{"formula": "the reaction Al(N(CH3)2)(Cp)* → Al(N(CH3)2)* + (Cp)* on Al/Cu-terminated η2-CuAl(001) (axes b < c < a)", "xc": "rev-vdW-DF2", "remark": "this method puts whole depositions too far uphill", "energy change of the surface reaction, each species adsorbed on its own [eV]": -0.16}
{"formula": "reaction Zr(MeCp)2* → Zr(cyclo[C(CH2)CHCHCHCH])(MeCp)* + H* on Si-terminated ZrSi2(021) (axes c < a < b)", "xc": "r2SCAN+rVV10//rev-vdW-DF2", "remark": "this method puts whole depositions too far uphill", "energy change of the surface reaction, each species adsorbed on its own [eV]": -0.48}
{"formula": "amorphous-phase Zn₂SiO₄", "case": "reaction Zn-O + HF → Zn-F + H-O of one molecule with one Zn-O bond, at one 2.03 Å bond picked for a low product, with the attacked Zn bonded to 4 O, and the leaving O to 1 Si and 2 Zn at angles of 91° and 139° to the bond", "xc": "rev-vdW-DF2 on r2SCAN+rVV10 geometries", "remark": "the same calculation in r2SCAN+rVV10 missed its lab check on reaction energies; a learned potential made the glass; other bonds change too; the search is unsure in glasses with a metal; the molecule splits at another bond first; the attacked bond doesn't fully break", "reaction energy ΔE referenced to the isolated molecule and the bare glass, negative if favorable [eV]": -1.45}
{"formula": "hydroxylated hexagonal La2O3(0001), with 10.0 OH per nm²", "case": "reaction O-H* + O-Ta(NtBu)(NEt2)2* → (O)2Ta(NtBu)(NEt2)* + HNEt2 (later ligand exchange; following O-H* + Ta(NtBu)(NEt2)3 → O-Ta(NtBu)(NEt2)2* + HNEt2; the grafted Ta is bonded to one O and one OH of the surface), 1.20 nm² cell", "xc": "HSE06-D3(BJ)//r2SCAN+rVV10", "remark": "not checked against measurements", "best-site reaction energy, products separated [eV]": 0.32}
{"formula": "SiH₃Cl(ads) → SiH₂Cl(ads) + H(ads) on Si-terminated tetragonal WSi₂(112), CH₃-precovered at 4.8 nm⁻²", "case": "1.24 nm² cell", "xc": "optB88-vdW//rev-vdW-DF2", "remark": "not checked against measurements; the surface itself rearranges; the layer rearranges into a higher form than its reference, and a lower one may exist", "energy change of the surface reaction, each species adsorbed on its own [eV]": -0.18}
{"formula": "the reaction cyclo[C(CH(CH3)2)CHCHC(CH3)(O)CHCH]* + O* → cyclo[C(C(CH3)2)CHCHC(CH3)(O)CHCH]* + OH* on Ru(10-11)", "xc": "optB88-vdW//rev-vdW-DF2", "remark": "not checked against measurements", "energy change of the surface reaction, each species adsorbed on its own [eV]": 0.21}
{"formula": "InF₃(011̄2) slab", "case": "ligand transfer F* + AlCl(CH3)2 → CH3* + AlFCl(CH3), which hands CH3 to a top In atom (originally bonded to 6 F; already with 1 CH3 in place of as many F), 1.17 nm² cell", "xc": "RPBE//r2SCAN+rVV10", "remark": "not checked against measurements; other bonds change too", "overall reaction energy, separated reactants to separated products [eV]": -0.19, "reaction energy before product desorption, relative to the separated reactants [eV]": -0.05, "ΔE_des of the gaseous product [eV]": -0.14}
{"formula": "decomposition of adsorbed CH₃N(CH₃)NH to adsorbed N(CH₃)₂ and adsorbed NH on Hf/N-terminated HfN(100)", "xc": "r2SCAN+rVV10//rev-vdW-DF2", "remark": "not checked against measurements", "energy change of the surface reaction, each species adsorbed on its own [eV]": -1.30}
{"formula": "clean (001) facet of monoclinic WO₃", "case": "reaction H2 → H* + H* (dissociative adsorption), 1.08 nm² cell", "xc": "HSE06-D3(BJ)//r2SCAN+rVV10", "remark": "not checked against measurements; charge probably enters the slab's conduction band, so it's sensitive to the k-mesh and method; its electronic state is in doubt", "reaction energy relative to the separated reactants, product at the best site found [eV]": -0.44}
{"formula": "hydroxylated MgO(111) (13.1 bridging OH nm⁻²)", "case": "etch step *Mg + *OH + HF(g) + HF(g) → *Mg-F + HF(g) + H2O(g) (HF turning OH into H2O, with a second HF as the proton's relay), 0.91 nm² cell", "xc": "RPBE//r2SCAN+rVV10", "remark": "not checked against measurements", "ΔEr for the most favorable site identified (isolated reactants → isolated products) [eV]": -1.05}
{"formula": "methylated silica glass (SiCOH) with three Si atoms per methyl group (simulation cell Si₃₀C₁₀O₅₅H₃₀)", "case": "reaction Si-CH3 + HBr → Si-Br + CH4 of one molecule with one Si-CH3 bond, at one 1.84 Å bond picked for a low product, with the attacked Si bonded to 3 O and 1 C, and the leaving C to 3 H and 1 Si at angles of 111°, 111° and 111° to the bond", "xc": "r2SCAN+rVV10", "remark": "this method missed its lab check on reaction energies; the glass is a bond-switching model", "net reaction energy (zero at infinitely separated molecule and glass, byproduct evolved as free gas, exothermic negative) [eV]": -1.01}
{"formula": "decomposition of surface-bound CH₂CH to surface-bound C₂H₂ and hydrogen adatom on Ir(100)", "xc": "r2SCAN+rVV10//rev-vdW-DF2", "remark": "not checked against measurements", "energy change of the surface reaction, each species adsorbed on its own [eV]": -0.83}
{"formula": "amorphous GeSe", "case": "reaction Ge-Ge + H2O → Ge-OH + H-Ge of one molecule with one Ge-Ge bond, at one 2.47 Å bond picked as typical, with the attacked Ge bonded to 2 Se and 2 Ge, and the leaving Ge to 2 Se and 2 Ge at angles of 91°, 102° and 151° to the bond", "xc": "PBE0-D3(BJ) on r2SCAN+rVV10 geometries", "remark": "the same calculation in r2SCAN+rVV10 missed its lab check on reaction energies; a learned potential made the glass", "reaction energy ΔE referenced to the isolated molecule and the bare glass, negative if favorable [eV]": 1.38}
{"formula": "dissociation of SiH₂I₂* into SiH₂I* and I* on the Si-terminated Mo₃Si(110) surface precovered with 8.9 Si atoms/nm²", "case": "1.35 nm² cell", "xc": "r2SCAN+rVV10//rev-vdW-DF2", "remark": "not checked against measurements", "energy change of the surface reaction, each species adsorbed on its own [eV]": -1.22}
{"formula": "reaction SiH2Cl2* → SiHCl2* + H* on Si-terminated MnP-type RhSi(011) (axes b < a < c) precovered with 4.4 PF3 per nm²", "case": "1.58 nm² cell", "xc": "optB88-vdW//rev-vdW-DF2", "remark": "not checked against measurements", "energy change of the surface reaction, each species adsorbed on its own [eV]": 0.03}
{"formula": "Cl-terminated Si₀.₅Ge₀.₅(100)-(2×1) surface with one Cl per dimer atom", "case": "etch step (*GeCl)(*Si)2SiCl + H(g) → (*Si)2SiHCl + *GeCl• (H• breaking the Si-Ge dimer bond, from the Si side), at a site where one Si atom starts bonded to Cl at 2.05, Si at 2.35, Si at 2.36, Ge at 2.47 Å, 1.22 nm² cell", "xc": "HSE06-D3(BJ)//r2SCAN+rVV10", "remark": "not checked against measurements; one random arrangement of the alloy", "energy of the product relative to the separated reactants [eV]": -1.44}
{"formula": "the reaction CH3CH(CH3)NCHCHNC(CH2)CH3* → CH3CH(CH3)NCH* + CH3C(CH2)NCH* on Ni/Si-terminated NiSi(010) (axes b < a < c)", "xc": "RPBE//rev-vdW-DF2", "remark": "not checked against measurements; may include a sideways shift of the top layer, which this method favours", "energy change of the surface reaction, each species adsorbed on its own [eV]": 0.04}
{"formula": "a-Ta₂O₅ with 4.7 OH/nm²", "case": "reaction O-H* + O-Ti(OiPr)3* → (O)2Ti(OiPr)2* + iPrOH (later ligand exchange; following O-H* + Ti(OiPr)4 → O-Ti(OiPr)3* + iPrOH; the grafted Ti is bonded to two O and one OH of the surface), 1.27 nm² cell", "xc": "ωB97M-V//r2SCAN+rVV10", "remark": "not checked against measurements; one patch of a glass that a learned potential made; the initial surface has a lower form", "ΔE_rxn (separated products) [eV]": 1.78, "best-site reaction energy, products separated [eV]": 0.84, "reaction energy, final state = products on the surface before desorption [eV]": -0.10}
{"formula": "elementary step AlHCl₂* + * → AlHCl* + Cl* on Ni₂Al₃(101̄1) with Al termination", "xc": "rev-vdW-DF2", "remark": "this method puts whole depositions too far uphill", "energy change of the surface reaction, each species adsorbed on its own [eV]": -0.06}
{"formula": "decomposition of SiFI₃* into SiFI₂* and I* over the Mo/Si-terminated (110) facet of MoSi₂ in its tetragonal phase", "xc": "r2SCAN+rVV10//rev-vdW-DF2", "remark": "not checked against measurements", "energy change of the surface reaction, each species adsorbed on its own [eV]": -0.70}
{"formula": "Si(110), with one F on each top Si atom", "case": "etch step (*Si)(*SiF)SiF2 + F2(g) → (*Si)SiF3 + *SiF2 (F2 breaking the Si-Si chain bond; once the site has reacted with 1 F2), 1.25 nm² cell", "xc": "r2SCAN+rVV10", "remark": "not checked against measurements; a ligand bridges two atoms, which the equation doesn't show; the molecule's second half may instead land elsewhere or escape", "energy change on forming the product from the separated reactants [eV]": -7.20}
{"formula": "β-Si₃N₄(0001) with surface group densities of 6.0 nm⁻² for NH₂ and 6.0 nm⁻² for NH", "case": "etch step (*N)2(*NH)Ti(NH2) + HF(g) → (*N)2(*NH)TiF + NH3(g) (HF replacing NH2; Ti in place of the reacting Si atom), 1.50 nm² cell", "xc": "RPBE//r2SCAN+rVV10", "remark": "not checked against measurements", "overall reaction energy (isolated reactants to isolated products) [eV]": -1.47, "energy of the adsorbed products relative to the separated reactants [eV]": -1.26, "desorption energy E_des of the volatile product [eV]": -0.21}
{"formula": "elementary step Al(C₂H₅)₃Cl* + * → Al(C₂H₅)₃* + Cl* on NiAl(100) with Al termination", "xc": "optB88-vdW//rev-vdW-DF2", "remark": "this method puts whole depositions too far uphill", "energy change of the surface reaction, each species adsorbed on its own [eV]": -0.02}
{"formula": "H* + SiF* → Si* + HF* on Pt(111)", "xc": "rev-vdW-DF2", "remark": "not checked against measurements", "energy change of the surface reaction, each species adsorbed on its own [eV]": 1.97}
{"formula": "elementary step AlHI* → AlI* + H* on the Al/Cu-terminated θ-CuAl₂(101) surface", "xc": "RPBE//rev-vdW-DF2", "remark": "this method puts whole depositions too far uphill", "energy change of the surface reaction, each species adsorbed on its own [eV]": -0.28}
{"formula": "reaction Rh(EtCp)(cod)* + O* → Rh(cyclo[CCH2CH2CHCHCH2CH2CH])(EtCp)* + OH* on Rh(100)", "case": "cod: 1,5-cyclooctadiene", "xc": "optB88-vdW//rev-vdW-DF2", "remark": "this method puts whole depositions too far uphill; an adsorbed state has a lower form, perhaps behind a barrier; an adsorbate's ring lies on the surface, and has nearly left its metal", "energy change of the surface reaction, each species adsorbed on its own [eV]": -2.06}
{"formula": "amorphous-phase LaAlO₃", "case": "reaction Al-O + HCl → Al-Cl + H-O of one molecule with one Al-O bond, lowest found in a search over such bonds", "xc": "rev-vdW-DF2 on r2SCAN+rVV10 geometries", "remark": "the same calculation in r2SCAN+rVV10 missed its lab check on reaction energies; a learned potential made the glass; the search is unsure in glasses with a metal; the attacked bond doesn't fully break", "reaction energy ΔE referenced to the isolated molecule and the bare glass, negative if favorable [eV]": -1.36}
{"formula": "clean strained Si(001)-(2×1), ε∥ = −3.0%", "case": "reaction In (second layer) + Si (top layer) → In (top layer) + Si (second layer) (direct exchange between the top two layers; the two bonded atoms swap places directly, with no adatom or vacancy to help), 2.22 nm² cell", "xc": "HSE06-D3(BJ)//r2SCAN+rVV10", "remark": "not checked against measurements; its electronic state is in doubt; the surface rearranged as it relaxed", "reaction energy (ΔE_rxn) [eV]": -0.94}
{"formula": "hydroxylated m-HfO₂(1̄11) with 2.3 terminal and 2.3 bridging OH groups per nm²", "case": "reaction O-H* + WF6 → O-WF5* + HF (first ligand exchange), 1.31 nm² cell", "xc": "rev-vdW-DF2//r2SCAN+rVV10", "remark": "not checked against measurements; a surface atom is also pulled from its site; other bonds change too", "reaction energy ΔE, separated reactants → separated products [eV]": -1.65}
{"formula": "reaction ScCp3* + H* → ScCp2* + CpH* on Sc/Si-terminated ScSi(010) (axes c < a < b)", "xc": "RPBE//rev-vdW-DF2", "remark": "this method puts whole depositions too far uphill; an adsorbate's ring lies on the surface, and has nearly left its metal", "energy change of the surface reaction, each species adsorbed on its own [eV]": 0.08}
{"formula": "α-cristobalite SiO2(101) with 4.9 single silanols per nm²", "case": "reaction O-SiH2(NEt2)* + OH → O-SiH2(OH)* + NEt2 (ligand's substitution by a radical; following O-H* + SiH2(NEt2)2 → O-SiH2(NEt2)* + HNEt2; the grafted Si is bonded to one O of the surface), 1.63 nm² cell", "xc": "r2SCAN+rVV10", "remark": "not checked against measurements", "reaction energy ΔE, separated reactants → separated products [eV]": -1.32, "energy of the separated products relative to the separated reactants, at the best site found [eV]": -1.62, "reaction energy ΔE, separated reactants → adsorbed products (before desorption) [eV]": -2.10, "energy of desorption of the gaseous product [eV]": 0.78}
{"formula": "bare Ta(110)", "case": "reaction Cl* + SiMe3* → SiMe3Cl (ligand's removal by a reducing agent's fragment; following SiMe3Cl → SiMe3* + Cl*; the grafted Si is bonded to three Ta of the surface), 1.23 nm² cell", "xc": "r2SCAN+rVV10", "remark": "not checked against measurements", "ΔE_rxn (separated products) [eV]": 3.05, "reaction energy, final state = products on the surface before desorption [eV]": 2.14, "energy of desorption of the gaseous product [eV]": 0.91}